First-principles data

| formula | system | functional | remark | result |
|---|---|---|---|---|
| bare Mo(110) surface | reaction [C6H17N2Si]* + Mo(NtBu)2(NMe2)2 → NMe2* + [C6H17N2Si]Mo(NtBu)2(NMe2)* (Mo(NtBu)2(NMe2)2 = bis(tert-butylimido)bis(dimethylamido)molybdenum) at a full inhibitor layer of bis(dimethylamino)dimethylsilane (bound by SiMe2(NMe2)2 → SiC6H17N2* + ½ H2; 2.0 per nm²), surface cell area 1.54 nm², p = 10 Pa | transition-state theory on optB88-vdW//r2SCAN+rVV10 | not checked against measurements; a higher saddle may lie on the way; from a constrained structure, not a true saddle; with estimated vibrations | Arrhenius activation energy of the reaction from the adsorbed state (250 °C) 3.33 eV; log10 of the rate constant of the reaction from the adsorbed state in s⁻¹ (250 °C) -22.6; log10 of the reverse rate constant in s⁻¹ (250 °C) -3.1; log10 of the reaction probability per collision (250 °C) -33.5 |
| a-Si<sub>3</sub>N<sub>4</sub> slab terminated by NH<sub>2</sub> (4.3 nm⁻²) and NH (4.3 nm⁻²) | reaction [C6H4N3]* + Mo(CO)6 → [C6H4N3]Mo(CO)5* + CO at a full inhibitor layer of benzotriazole (bound by benzotriazole + NH2* → C6H4N3* + NH3; 3.4 per nm²), surface cell area 1.16 nm², p = 10 Pa | transition-state theory on r2SCAN+rVV10 | not checked against measurements; its edge-sharing tetrahedra may be unusually reactive; one patch of a glass that a learned potential made; other bonds change too; the slab has a lower form; with estimated vibrations | Arrhenius activation energy of the reaction from the adsorbed state (250 °C) 1.70 eV; log10 of the prefactor of the reaction from the adsorbed state in s⁻¹ (250 °C) 12.2; log10 of the rate constant of the reaction from the adsorbed state in s⁻¹ (250 °C) -4.2; log10 of the reverse rate constant in s⁻¹ (250 °C) 7.9; log10 of the reaction probability per collision (250 °C) -15.5 |
| amorphous Al<sub>2</sub>O<sub>3</sub> with 7.2 OH/nm² | reaction O-H* + SiH2Cl2 → O-SiH2Cl* + HCl, surface cell area 1.11 nm², p = 10 Pa | transition-state theory on rev-vdW-DF2//r2SCAN+rVV10 | this method missed its lab check on sticking probabilities; includes a surface proton's move; one patch of a glass that a learned potential made; other bonds change too; the saddle covers only part of the step; the slab has a lower form | Arrhenius activation energy of the reaction from the adsorbed state (250 °C) 0.20 eV; log10 of the rate constant of the reaction from the adsorbed state in s⁻¹ (250 °C) 10.8 |
| amorphous SiO2 with 4.1 OH per nm² | reaction O-H* + Mo(NtBu)2(NMe2)2 → O-Mo(NtBu)2(NMe2)* + HNMe2 (Mo(NtBu)2(NMe2)2 = bis(tert-butylimido)bis(dimethylamido)molybdenum) at a full inhibitor layer of (dimethylamino)trimethylsilane (bound by SiMe3(NMe2) + H* → SiC3H9* + C2H7N; 2.8 per nm²), less one molecule per cell,, 1.45 nm² cell, gas at 10 Pa | transition-state theory on optB88-vdW//r2SCAN+rVV10 | not checked against measurements; one patch of a glass that a learned potential made; the slab has a lower form; with estimated vibrations | Arrhenius activation energy of the reaction from the adsorbed state (250 °C) 0.14 eV; log10 of the rate constant of the reaction from the adsorbed state in s⁻¹ (250 °C) 9.9; log10 of the reverse rate constant in s⁻¹ (250 °C) 8.6; log10 of the reaction probability per collision (250 °C) -0.8 |
| bare Ru(0001) surface | reaction Hf(NMe2)4 → C8H23HfN4* + H* (by C-H scission; Hf(NMe2)4 = tetrakis(dimethylamido)hafnium) at a full inhibitor layer of trimethylamine (bound by NMe3 → C3H8N* + ½ H2; 3.2 per nm²), less one molecule per cell,, surface cell area 1.57 nm², p = 10 Pa | transition-state theory on rev-vdW-DF2//r2SCAN+rVV10 | not checked against measurements; with estimated vibrations | Arrhenius activation energy of the reaction from the adsorbed state (250 °C) 0.58 eV; log10 of the rate constant of the reaction from the adsorbed state in s⁻¹ (250 °C) 3.0; log10 of the reverse rate constant in s⁻¹ (250 °C) 6.7; log10 of the reaction probability per collision (250 °C) -8.8 |
| TiN(111) + 1 ML O (next-layer N sites) + 1/3 ML H (on O) | reaction OH* + AcOH → OAc* + H2O (AcOH = acetic acid), surface cell area 0.93 nm², p = 10 Pa | transition-state theory on rev-vdW-DF2//r2SCAN+rVV10 | this method missed its lab check on sticking probabilities; a lower path may exist; the saddle may be that of another motion | Arrhenius activation energy of the reaction from the adsorbed state (250 °C) 2.58 eV; log10 of the rate constant of the reaction from the adsorbed state in s⁻¹ (250 °C) -12.6; log10 of the reverse rate constant in s⁻¹ (250 °C) -10.1; log10 of the reaction probability per collision (250 °C) -22.0 |
| bare W(110) | reaction HfCp(NMe2)3 → C11H22HfN3* + H* (by C-H scission; HfCp(NMe2)3 = (cyclopentadienyl)tris(dimethylamido)hafnium) at a full inhibitor layer of CF3COOH (bound by CF3COOH → C2OF3* + O* + ½ H2; 3.4 per nm²), less one molecule per cell,, 1.48 nm² cell, gas at 10 Pa | transition-state theory on r2SCAN+rVV10 | not checked against measurements; with estimated vibrations | Arrhenius activation energy of the reaction from the adsorbed state (250 °C) 0.04 eV; log10 of the prefactor of the reaction from the adsorbed state in s⁻¹ (250 °C) 13.1; log10 of the rate constant of the reaction from the adsorbed state in s⁻¹ (250 °C) 12.7; log10 of the reaction probability per collision (250 °C) 0.0 |